First-principles data

Q: What does DFT (PBEsol) give for SnGe5Se12 (space group C2)?
A: The calculated band gap is 1.44 eV.

Q: What does HSE06@PBE give for ZnMgSSe (space group R3m)?
A: The calculated band gap is 2.99 eV.

Task: estimate the PBE0 result for La2TaNbO8 (space group C2) (+0.8% biaxial strain in the (100) plane).
Answer: calculated band gap 6.22 eV

Task: estimate the DFT (PBEsol) result for Cd3MgS2Se2 (space group R3m).
Answer: calculated band gap 0.00 eV

Q: What does HSE06 hybrid DFT give for Ga3LaMg4 (space group P4/mmm)?
A: The calculated band gap is 0.00 eV.

Task: estimate the HSE06@PBE result for Zn3MgSe4 (space group P3m1) (with the lattice vectors of MgZn3S4).
Answer: calculated band gap 3.24 eV

Task: estimate the HSE06 hybrid DFT result for Hf5Os4Co (space group P4/mmm) (+3% biaxial strain in the (001) plane).
Answer: calculated band gap 0.00 eV

Task: estimate the DFT (PBEsol) result for Fe3Ta2Zr (space group P4/mmm) (-1.2% isotropic strain within the (001) plane).
Answer: calculated band gap 0.00 eV

Q: What does DFT (PBEsol) give for Ni2Y7TeSe (space group Imm2) (under uniaxial strain of -1% in the [001] direction)?
A: The calculated band gap is 0.00 eV.

Task: estimate the GAM result for FeY2C (space group Immm) (alternating spin-up and spin-down (110) planes).
Answer: calculated band gap 0.00 eV

Q: What does DFT (PBEsol) give for Pt2CoSc3 (space group P4/mmm) (+0.75% isotropic strain within the (001) plane)?
A: The calculated band gap is 0.00 eV.

Task: estimate the DFT (PBEsol) result for VNbCu2O6 (space group R3) (under uniaxial strain of -1.5% in the [0001] direction).
Answer: calculated band gap 0.74 eV

Task: estimate the r2SCAN+SOC result for Lu6O3N2 (space group C2/m) (+1.5% biaxial strain in the (100) plane).
Answer: calculated band gap 0.00 eV

Q: What does HSEsol give for Ir7CoPd4 (space group C2)?
A: The calculated band gap is 0.00 eV.

Q: What does HLE16 give for C14H16Cu2N8S4 (space group P-1) (under 1.5 GPa pressure)?
A: The calculated band gap is 0.56 eV.

Task: estimate the HISS result for Zn4Cu4ScYSr2 (space group C2/m) (with the lattice vectors of Sr2YScAu4Zn4).
Answer: calculated band gap 0.00 eV